DFT results

BaRhSn4 (space group Cmcm) was studied in r2SCAN meta-GGA, where its resistivity times mean free path along worst axis equals 23.8 ×10⁻¹⁶ Ω m².
Within r2SCAN meta-GGA, CGaTi3 (space group P2/m) is found to have a plasma frequency of 2.86 eV, a rms Fermi velocity of 2.85 ×10⁵ m/s, a resistivity times mean free path of 18.6 ×10⁻¹⁶ Ω m², a lowest plasma frequency of 2.43 eV, a highest plasma frequency of 3.57 eV and a resistivity times mean free path along best axis of 12.8 ×10⁻¹⁶ Ω m².
braggite (PdPt3S4) was studied in r2SCAN meta-GGA, where its theoretical least direct gap with spin-orbit coupling equals 0.37 eV.
Within r2SCAN meta-GGA, O8TiZn4Zr (space group C2/m) is found to have a bulk over shear modulus of 2.69, a longitudinal sound speed of 6.72 km/s, a transverse sound speed of 3.35 km/s, a mean sound speed of 3.76 km/s, a Debye temperature of 499 K and a minimum lattice thermal conductivity of 1.5 W/(m K).
LuMn6Ge6 (space group P6/mmm) was studied in r2SCAN meta-GGA, where its permittivity at 633 nm (ε1) equals 4.9 and its permittivity at 633 nm (ε2) equals 25.
C11H18EuI2N4O3 (space group P-1) was studied in r2SCAN+rVV10, where its site moments (Eu) equals 6.51 μB.
Sr2PdCuAl4 (space group Amm2) was studied in r2SCAN meta-GGA, where its elastic constant (C11) equals 115 GPa, its elastic constant (C12) equals 40.1 GPa, its elastic constant (C13) equals 27.1 GPa, its elastic constant (C22) equals 132 GPa, its elastic constant (C23) equals 27.4 GPa and its elastic constant (C33) equals 78.3 GPa.
In12Mg2Sn5 (space group C2/m) was studied in r2SCAN meta-GGA, where its field gradient Vzz (Mg) equals 0.76 ×10²¹ V/m², its field gradient's asymmetry (Mg) equals 0.87, its quadrupole coupling size (Mg) equals 3.68 MHz and its highest NQR line (Mg) equals 0.994 MHz.
Within r2SCAN+rVV10, MnRb6Te4 (space group P6_3mc) is found to have an energy above hull of 0.0 meV/atom, a cohesive energy of 2.83 eV/atom, a density of 3.77 g/cm³ and a formation energy with spin-orbit coupling of -1.148 eV/atom.
Within HSE06 hybrid DFT, C5H3CdN5O2 (space group P21/c) is found to have a theoretical band gap of 3.49 eV.
C3H9F5OSiTe (space group P2_1/c) was studied in r2SCAN+rVV10, where its electrons per atom (filled shells, F 2p) equals 5.5 and its band centre from the valence band top (filled shells, F 2p) equals -4.35 eV.
Cl8Fr3Pu2 (space group P-1) was studied in r2SCAN+U, where its magnetisation equals 0.24 T.
Within HSE06 hybrid DFT, AmNbO6Sr2 (space group P2_1/c) is found to have a theoretical band gap of 2.76 eV.
Al5LaZn2 (space group Immm) was studied in r2SCAN meta-GGA, where its volume equals 18.6 Å³/atom.
Within r2SCAN meta-GGA, Mg3TaRh4 (space group R-3m) is found to have an interband ε2 (0.5 eV) of 71, an interband ε2 (0.75 eV) of 63, an interband ε2 (1 eV) of 34, an interband ε2 (1.25 eV) of 24, an interband ε2 (1.5 eV) of 20 and an interband ε2 (2 eV) of 19.
Nb3W5 (space group Im-3m) was studied in r2SCAN meta-GGA, where its interband ε2 (0.5 eV) equals 44, its interband ε2 (0.75 eV) equals 31, its interband ε2 (1 eV) equals 26, its interband ε2 (1.25 eV) equals 28, its interband ε2 (1.5 eV) equals 28 and its interband ε2 (2 eV) equals 20.
Within r2SCAN meta-GGA, Ru2Al (space group Cmcm) is found to have a states at the Fermi level per eV per atom of its element (Ru 4d) of 0.98 and a states at the Fermi level per eV per atom of its element (Al 3p) of 0.13.
Within r2SCAN meta-GGA, SrCaSn4 (space group F-43m) is found to have a states at the Fermi level per eV per atom of its element (Sr 4d) of 0.14, a states at the Fermi level per eV per atom of its element (Ca 3d) of 0.12, a states at the Fermi level per eV per atom of its element (Sn 5s) of 0.075 and a states at the Fermi level per eV per atom of its element (Sn 5p) of 0.22.
Within r2SCAN+rVV10, C10H8Br2N2Pb (space group C2/c) is found to have an energy above hull of 187 meV/atom, a cohesive energy of 4.97 eV/atom, a density of 2.86 g/cm³ and a formation energy with spin-orbit coupling of -0.114 eV/atom.
Within r2SCAN meta-GGA, Fe3Ti5 (space group P4/mmm) is found to have a hydrostatic bulk modulus of 154 GPa.
C12H8MnN2O4 (space group C2/c) was studied in r2SCAN+rVV10, where its quadrupole coupling size (Mn) equals 10.8 MHz and its highest NQR line (Mn) equals 3.11 MHz.
Within r2SCAN+rVV10, ordered LiI0.5Br0.5 (space group P3m1) is found to have a hole mass (in the ab plane) of 1.1 m_e and a hole mass (along c) of 30 m_e.
C10H12N2O2 (space group P-1) was studied in r2SCAN+rVV10, where its electrons per atom (filled shells, N 2p) equals 3.5 and its band centre from the valence band top (filled shells, N 2p) equals -5.42 eV.
Hf3CoAl3Ge2 (space group P-62m) was studied in r2SCAN meta-GGA, where its magnetic moment equals 0.15 μB/atom.
Cu2SbSe3 (space group C2/m) was studied in r2SCAN+rVV10, where its formation energy equals -0.14 eV/atom.
Ti2PdN (space group R3m) was studied in r2SCAN meta-GGA, where its magnetisation equals 0.047 T and its spin polarisation at Fermi level equals -19 %.
RbKPtP2 (space group Cmcm) was studied in r2SCAN+rVV10 shifted to the HSE06 gap, where its theoretical onset above band gap equals 0.07 eV, its onset of direct absorption at 10 per μm equals 1.78 eV and its efficiency of an ideal solar cell 0.5 μm thick by direct absorption equals 30.9 %.
Within r2SCAN meta-GGA, Ga2LaRh3 (space group P6/mmm) is found to have a wavelength (dip in reflectance) of 410 nm and a reflectance (dip in reflectance) of 44 %.
Within r2SCAN meta-GGA, Ba6Cu3O11Y (space group Cm) is found to have a mean Bader charge (Ba) of 1.53 e, a mean Bader charge (Y) of 2.14 e, a mean Bader charge (Cu) of 0.97 e and a mean Bader charge (O) of -1.29 e.
Ba2PdZn (space group R3m) was studied in r2SCAN+rVV10, where its formation energy equals -0.43 eV/atom.
Within r2SCAN meta-GGA, Au2BaGaGe (space group P4/nmm) is found to have a density of 9.78 g/cm³.
CoTaZr (space group Fddd) was studied in r2SCAN meta-GGA, where its plasma frequency equals 2.08 eV, its rms Fermi velocity equals 1.92 ×10⁵ m/s, its resistivity times mean free path equals 23.8 ×10⁻¹⁶ Ω m², its lowest plasma frequency equals 1.92 eV, its highest plasma frequency equals 2.24 eV and its resistivity times mean free path along best axis equals 20.8 ×10⁻¹⁶ Ω m².